{"compound": "gaseous CoOBr2", "system": "name: dibromooxocobalt", "method": "PBE0-D3(BJ)//ωB97X-D3(BJ)", "remark": "the doublet is spin-contaminated, so the true gap may differ much", "electronic energy of the S = 1/2 state relative to the S = 3/2 state [eV]": 0.51}
{"compound": "decomposition of surface-bound H2O to surface-bound OH and hydrogen adatom on Ru(10-11)", "method": "rev-vdW-DF2", "oxygen-hydrogen distance in the activated complex (bond being broken) [angstrom]": 1.27, "ν_imag of the transition state (magnitude, slab frozen) [cm^-1]": 1328, "Q_ads^TS (Bader, net) [e]": -0.28, "ZPE correction to the forward barrier [eV]": -0.21}
{"compound": "diamond cubic Si", "space_group": "Fd-3m", "system": "Ge on Si's site next to a vacancy of Si, charge -1, spin 3/2, about C3v symmetry, nucleus: Si with 4 Si at 2.36 to 2.37 Å, 3.94 Å from the atom with the most spin, mean of 6 alike", "method": "hybrid DFT (HSE06)", "remark": "the ground state is unsure; the isotropic part lacks core polarization", "²⁹Si HFC Axx (principal value of smallest magnitude) [MHz]": -7.11, "intermediate-magnitude principal value of the ²⁹Si hyperfine tensor [MHz]": -7.31, "largest-magnitude principal value of the ²⁹Si hyperfine tensor [MHz]": -11.4}
{"compound": "gas-phase dissociation Cu(OtBu)⁻ → Cu⁻ + OtBu", "method": "ωB97M-V//ωB97X-D3(BJ)", "remark": "not checked against measurements", "E_diss at 0 K [eV]": 2.59}
{"compound": "single Mg atom adsorbed on clean MgO(100)", "method": "HSE06//r2SCAN+rVV10", "remark": "the same calculation in r2SCAN+rVV10 missed its lab check on barriers", "lowest-barrier direction's hop activation energy [eV]": 0.207}
{"compound": "pristine TiN(100)", "system": "reaction Ru(EtCp)(dmpd) → Ru(EtCp)* + dmpd* (Ru(EtCp)(dmpd) = (2,4-dimethylpentadienyl)(ethylcyclopentadienyl)ruthenium) at a full inhibitor layer of aniline (bound by aniline → C6H6N* + ½ H2; 4.5 per nm²), 1.78 nm² of surface per supercell", "method": "optB88-vdW//r2SCAN+rVV10", "remark": "not checked against measurements; a surface atom is drawn up, over an unknown barrier; from a constrained structure, not a true saddle; its electronic state is in doubt", "ΔE‡ relative to the separated reactants [eV]": 5.72, "activation energy Ea referenced to the adsorbed state [eV]": 6.41, "shift of the transition-state energy by the inhibitor, inhibited less uninhibited surface, each at its best site [eV]": 5.73}
{"compound": "clean tungsten (110) surface", "system": "reaction C5HF6O2* + H2 → Hhfac + H* at a full inhibitor layer of hexafluoroacetylacetone (enol) (bound by Hhfac → C5HO2F6* + ½ H2; 2.0 per nm²), 1.48 nm² of surface per supercell", "method": "RPBE//r2SCAN+rVV10", "remark": "r2SCAN+rVV10 missed its lab check on layers' densities and losses", "ΔE‡ relative to the separated reactants [eV]": 1.02, "greatest barrier out of a local minimum on the reaction path [eV]": 1.98, "E(adsorbed products) − E(separated reactants) [eV]": 0.47, "ΔE_rxn (separated reactants → separated products) [eV]": 0.74, "E_des of the gaseous product [eV]": 0.28}
{"compound": "m-hafnia", "system": "Al–H complex (Al_Hf–H_i), charge 0, atom: O with 1 H at 0.98 Å, 1 Al at 2.18 Å and 2 Hf at 2.26 to 2.28 Å, 1.0 Å from the defect", "method": "DFT (r2SCAN)", "ground-state partial charge on oxygen from Bader analysis [e]": -1.40, "Δq_Bader(O) relative to the pristine bulk [e]": -0.11}
{"compound": "wz-Al0.83Sc0.17N with a cation-site La concentration of 16.7%", "system": "single-domain, fully relaxed Al32Sc8La8N48 supercell, one special quasi-random structure", "method": "hybrid DFT (HSE06)", "remark": "not checked against measurements", "stiffness matrix element C11 [GPa]": 236, "stiffness matrix element C12 [GPa]": 129, "stiffness matrix element C13 [GPa]": 112, "stiffness matrix element C33 [GPa]": 234, "stiffness matrix element C44 [GPa]": 68}
{"compound": "Cp(ads) → cyclo[CCHCHCHCH](ads) + H(ads) on the Ir(111) surface", "method": "rev-vdW-DF2", "carbon-hydrogen distance in the activated complex (bond being broken) [angstrom]": 1.57, "ν_imag of the transition state (magnitude, slab frozen) [cm^-1]": 941, "Q_ads^TS (Bader, net) [e]": -0.17, "ZPE correction to the forward barrier [eV]": -0.19}
{"compound": "surface dissociation step AlHF* + * → AlH* + F* on Al/Ir-terminated IrAl(110)", "method": "rev-vdW-DF2", "remark": "this method puts whole depositions too far uphill; a bond is so stretched that an adsorbate may be little more than its pieces", "energy change of the surface reaction, each species adsorbed on its own [eV]": 1.57}
{"compound": "beta-brass (CuZn)", "space_group": "Pm-3m", "method": "rev-vdW-DF2", "remark": "not checked against measurements; has imaginary modes", "ΔHf [eV/atom]": -0.09, "measured": "formation enthalpy -23.45 kJ/mol (β′, 298 K)"}
{"compound": "cubic platinum (Pt)", "space_group": "Fm-3m", "system": "unsupported nanowire of diameter 1.48 nm with its axis along [100], made, 45 atoms per period", "method": "RPBE on rescaled PBEsol geometries", "remark": "this method missed its lab check on elements' work functions", "work function Φ [eV]": 5.12}
{"compound": "an O vacancy in amorphous In-Ga-Zn oxide (In:Ga:Zn = 5:1:6)", "system": "mean over sites", "method": "DD-PBE0", "remark": "a learned potential made the glass; not checked against measurements; only 10 of 28 sites gave a value; in r2SCAN it would probably ionise first at most sites; a larger cell would probably lower r2SCAN's barrier at most sites", "lowest vacancy hopping barrier for a single hop in the 0 charge state [eV]": 1.89}
{"compound": "CH3N(CH2)CHCN(CH3)CH3 adsorbed on Co(0001)", "method": "rev-vdW-DF2", "remark": "this method missed its lab check", "E_form (ref. CH4(g), NH3(g), H2(g)) [eV]": 5.50}
{"compound": "elementary step *PO → *O + *P on the Al/Rh-terminated (110) surface of RhAl", "method": "r2SCAN+rVV10//rev-vdW-DF2", "remark": "the same calculation in rev-vdW-DF2 missed its lab check", "forward activation barrier from the adsorbed reactant [eV]": 0.64}
{"compound": "gas-phase dissociative ionization e⁻ + As(OEt) → As + OEt⁺ (rearranged) + 2 e⁻", "method": "CCSD(T)//ωB97X-D3(BJ)", "remark": "not checked against measurements", "minimum energy thermochemically required for the reaction at 0 K [eV]": 8.97}
{"compound": "hydrogen-covered silicon (001)-2×1 surface with a single subsurface carbon atom immediately under the reacting site", "system": "reaction Si2H6(g) + H* → SiH3* + SiH4(g) (exchange with a surface group; the molecule's Si atom gives one of its own H atoms to the leaving group, and takes the surface's) at a surface Si atom, slab model with a 2.36 nm² lateral cell", "method": "r2SCAN+rVV10", "lower bound on the magnitude of the imaginary frequency at the transition state [cm^-1]": 78}
{"compound": "Σ13 (320)[001] symmetric tilt grain boundary in rutile SnO2", "method": "DFT (r2SCAN)", "remark": "may depend on the cell's size", "radius of the largest sphere that contains no nucleus [angstrom]": 2.30}
{"compound": "aqueous half-reaction [Ce(OH)3(H2O)4]⁺ + e⁻ ⇌ [Ce(OH)3(H2O)3] + H2O", "method": "r2SCAN-D4/SMD//B3LYP-D4 with no outer waters and a literature proton hydration energy", "remark": "the same calculation in ωB97M-V/SMD missed its lab check; the method's mean absolute error on like measurements is 0.26 V; Ce's f orbital was held fixed, which can move it by several kJ/mol", "standard-state reduction potential referenced to SHE [V]": -0.43}
{"compound": "fcc-Al(111)/rs-TaN(111)/fcc-Al(111) with an Ta-terminated, 7-atomic-layer TaN film", "system": "films in order from the bottom, supercell of 16/13/16 surface cells, strained ≤ 0.5% to match, close-packed rows of each film at 14° then 14° to those of the film below, no misorientation between the two leads", "method": "RPBE", "remark": "the same calculation in r2SCAN missed its lab check; an idealized interface; a lower structure may exist", "adhesion energy per unit area at the upper Al/TaN interface [J m-2]": 3.11}
{"compound": "a-TiSi2O6", "system": "reaction Ti-O + H2O → Ti-OH + H-O of one molecule with one Ti-O bond, for cleavage of one typical Ti–O bond of length 1.81 Å, Ti center bound to 4 O, departing O bound to 1 Si and 1 Ti, Ti–O–Si angle 155°", "method": "r2SCAN on r2SCAN+rVV10 geometries", "remark": "barely checked against measurements; a learned potential made the glass; other bonds change too; probably about 0.2 eV too low, to judge by coupled cluster on molecules; the search is unsure in glasses with a metal; the attacked bond doesn't fully break", "barrier height from the molecule's lowest-energy configuration adjacent to the bond [eV]": 0.80}
{"compound": "Mo(110) with 0.9 F per nm² on its terrace", "system": "etch step *MoO2F + *F → MoO2F2(g) (the Mo is an adatom, and takes F from the terrace), 1.12 nm² cell", "method": "RPBE//r2SCAN+rVV10", "remark": "not checked against measurements", "ΔEr for forming the separated products [eV]": 2.59, "surface reaction energy before product desorption [eV]": 0.49, "desorption energy of the volatile product [eV]": 2.10, "reaction energy to the adsorbed product in its lowest form found [eV]": 0.09, "E_des (from the most stable adsorbed form found) [eV]": 2.50}
{"compound": "first intermediate in the aqueous cleavage of the In-O bond of [In(OH)3-OSi(OH)3]⁻ (a cluster model of a silicate of In) by F⁻", "system": "3 further explicit waters, etchant at 1 mol/L, a path on which the metal first binds the new group; at this point: with the bond whole and a new group other than water on the metal", "method": "B3LYP-D4/C-PCM", "remark": "continuum solvation is poor at so high a charge", "distance between the central In and the leaving O [angstrom]": 2.139, "internuclear separation R(In–F) of the new bond [angstrom]": 2.154, "∠(new bond, bond to LG) [degrees]": 92}
{"compound": "dehydrated a-SiO2 surface carrying free OH groups (1.4 per nm²) alongside strained, exposed Si atoms", "system": "O atom (bonded to C and Si, and to Si of the surface; O-C 1.44 Å, O-Si 1.92 Å, O-surface Si 1.75 Å) of intact adsorbed Si(nPr)(OMe)3, surface coverage 0.69 nm⁻²", "method": "PBEsol ΔSCF on r2SCAN+rVV10 geometries", "remark": "its lab check passed, but had no case like this; one small patch, and a learned potential made the glass; the surface is metastable, as it has a lower form", "EB(O 1s) (adsorbate-free surface E_vac = 0, calibrated to one experimental line) [eV]": 539.48, "EB(O 1s) − EB(substrate O 1s) [eV]": 1.31}
{"compound": "gas-phase dissociation SiMe2(OMe)2 → SiMe2(OMe) + OCH3", "method": "B2GP-PLYP-D3(BJ)//ωB97X-D3(BJ)", "remark": "not checked against measurements", "bond dissociation energy (BDE) at 0 K [eV]": 5.18}
{"compound": "O atom elimination from CH2FO upon gas-phase electron capture to leave the CH2F⁻ anion", "system": "parent molecule: fluoromethoxy radical", "method": "B2GP-PLYP-D3(BJ)//ωB97X-D3(BJ)", "remark": "not checked against measurements", "minimum energy thermochemically required for the reaction at 0 K [eV]": 4.13}
{"compound": "orthorhombic intermetallic SrMgPt", "space_group": "Pnma", "system": "r2SCAN-relaxed structure, b < a < c", "method": "DFT-PBEsol", "resistivity–mean free path product for transport along a, constant-λ approximation [×10⁻¹⁶ Ω m²]": 25.6, "ρλ along the b axis at constant λ [×10⁻¹⁶ Ω m²]": 19.1, "ρ₀λ product along c (constant mean free path approximation) [×10⁻¹⁶ Ω m²]": 26.0, "ρλ product (constant mean free path, from the direction-averaged conductivity) [×10⁻¹⁶ Ω m²]": 23.1}
{"compound": "a-Si3N4 with 4.3 F/nm² and 4.3 NH/nm²", "system": "MoF6 adsorbed, 1.16 nm² of surface per supercell", "method": "r2SCAN+rVV10", "remark": "one patch of a glass that a learned potential made; the slab has a lower form", "d(F_ads–Si_surf), shortest [angstrom]": 1.85, "d(Mo_ads–N_surf), shortest [angstrom]": 2.26, "d(F_ads–H_surf), shortest [angstrom]": 1.98, "Δd_max(Mo–F)/d0 upon adsorption [%]": 17, "Bader charge of the adsorbate [e]": -0.44}
{"compound": "the reaction CH3C(O)CHCHCHCH* + O* → CH2C(O)CHCHCHCH* + OH* on Rh(111)", "method": "rev-vdW-DF2", "remark": "this method missed its lab check; the barrier may be too low, as DFT didn't follow the whole path", "Ea relative to separately adsorbed reactants [eV]": 1.07}
{"compound": "Zn in place of one Ni atom 0.2 Å below the Al/Ni-terminated NiAl(110) surface", "method": "rev-vdW-DF2", "remark": "this method missed its lab check on pure metals", "substitution energy of Zn for Ni relative to solid Zn and ferromagnetic bulk Ni [eV]": 0.42, "E_segr from a like site at 4.2 Å depth to this site (negative if exothermic) [eV]": -1.11}
{"compound": "gas-phase dissociative ionization e⁻ + Ir(MeCp)(CO)2 → Ir(CO)2 + MeCp⁺ + 2 e⁻", "method": "B2GP-PLYP-D3(BJ)//ωB97X-D3(BJ)", "remark": "not checked against measurements; a ground state's spin is unsure", "minimum energy thermochemically required for the reaction at 0 K [eV]": 12.27}